Calculated properties

crystal; symmetry; case; method; remark; result
Pb2HfTiO6; I4mm; Sb substituting for Pb, 1 in 8; AM05; doubtful: the moment doesn't fit the electron count, so bands are partly filled on this k-mesh; "net spin moment of the cell 0.707 μB; largest spin moment on one atom 0.393 μB"
ordered InSb0.75As0.25; P-43m; neutral As_i center, 32-atom cell; r2SCAN+D3(BJ); doubtful: the moment doesn't fit the electron count, so bands are partly filled on this k-mesh; "net spin moment of the cell 0.750 μB; largest spin moment on one atom 0.137 μB"
MoSeTe; P-6m2; Br_Se center, 1 in 8; B3LYP; doubtful; net spin moment of the cell 1 μB
manganous chloride (MnCl2); C2/m; O_Cl center, 1 in 24; rVV10; -; "net spin moment of the cell 1 μB; largest spin moment on one atom 4.324 μB"
cubic CsO4Cl; -; neutral Vac_Cs center, 24-atom cell; PW91; -; "net spin moment of the cell 0.998 μB; largest spin moment on one atom 0.050 μB"
Li2BaTa2O7; I4/mmm; neutral Vac_Li center, 24-atom cell; DFT (PBEsol); -; "net spin moment of the cell 0.909 μB; largest spin moment on one atom 0.129 μB"
ordered Mg0.75Zn0.25O; P4/mmm; P_O center (site 3 of 3), under +1.6% of biaxial strain in the (001) plane, 1 in 16; DFT (PBE); doubtful: the moment doesn't fit the electron count, so bands are partly filled on this k-mesh; "net spin moment of the cell 0.761 μB; largest spin moment on one atom 0.140 μB"
InGaSeTe; P-6m2; Bi substituting for Te, 1 in 8; PBE+D3(BJ); doubtful: the moment doesn't fit the electron count, so bands are partly filled on this k-mesh; "net spin moment of the cell 0.667 μB; largest spin moment on one atom 0.182 μB"
barium disulfide (BaS2); C2/c; As_S center, 6.25% As; DFT (PBEsol); doubtful; net spin moment of the cell 1 μB
HfCoNiSi2; C2/m; Au substituting for Co, 1 in 6; DFT (PBEsol); doubtful; net spin moment of the cell 1.792 μB
alpha-titanous chloride; -; Sn_Ti center, 25% Sn; hybrid DFT (HSE06); -; "net spin moment of the cell 2 μB; largest spin moment on one atom 0.902 μB"
ZnGeN2; R3m; V substituting for Ge, 1 in 7; DFT (PBEsol); doubtful: the k-mesh, or the interpolation on it, may be too coarse; "net spin moment of the cell 0.926 μB; largest spin moment on one atom 0.805 μB"
ordered W0.5Mo0.5Te2; P-3m1; substitutional vanadium impurity at the W site, 1 in 6; DFT (LDA); doubtful: the moment doesn't fit the electron count, so bands are partly filled on this k-mesh; "net spin moment of the cell 0.616 μB; largest spin moment on one atom 0.342 μB"
HgZn5SeTe5; P3m1; Ga_Zn center (site 2 of 5), 1 in 15; DFT (PBEsol); doubtful; "net spin moment of the cell 0.333 μB; largest spin moment on one atom 0.068 μB"
ordered Zr0.5Ti0.5O2; Cm; substitutional vanadium impurity at the Ti site (4-fold site), 25% V; DFT (PBEsol); -; net spin moment of the cell 1 μB
CdZn5S6; P3m1; Ga substituting for Zn (site 3 of 5), 1 in 15; DFT (PBE); doubtful: the moment doesn't fit the electron count, so bands are partly filled on this k-mesh; "net spin moment of the cell 0.875 μB; largest spin moment on one atom 0.242 μB"
carbon (C); -; F_C center in a sheet, 1 in 32; DFT (PBE); doubtful; "net spin moment of the cell 0.333 μB; largest spin moment on one atom 0.038 μB"
CsPbI3; I4/mcm; S substituting for I (4-fold site), 16.7% S; DFT (LDA); doubtful; "net spin moment of the cell 0.211 μB; largest spin moment on one atom 0.097 μB"
GaAl2P3; P3m1; neutral Vac_Al center (site 1 of 2), 24-atom cell; PBE+D3(BJ); -; "net spin moment of the cell 1.094 μB; largest spin moment on one atom 0.157 μB"
ordered In0.8Al0.2P0.6As0.4; R3m; C_P center (next to 3 Al and 1 In), 16.7% C; PBE+D4; doubtful; "net spin moment of the cell 0.197 μB; largest spin moment on one atom 0.348 μB"
kalsilite (KAlSiO4); P63; neutral Al vacancy, 42-atom cell; DFT (r2SCAN); -; "net spin moment of the cell 3 μB; largest spin moment on one atom 0.543 μB"
SnSi5C6; P3m1; P substituting for C (site 2 of 6), 1 in 24; DFT (r2SCAN); doubtful; "net spin moment of the cell 0.250 μB; largest spin moment on one atom 0.007 μB"
Hf2ZrS3Se3; P3m1; neutral Hf vacancy (next to 6 S), 36-atom cell; rev-vdW-DF2; doubtful; "net spin moment of the cell 0.368 μB; largest spin moment on one atom 0.054 μB"
aluminium antimonide (AlSb); P3m1; neutral Vac_Sb center, under +1% of biaxial strain in the (0001) plane, 36-atom cell; PBE+D3; doubtful; "net spin moment of the cell 0.232 μB; largest spin moment on one atom 0.052 μB"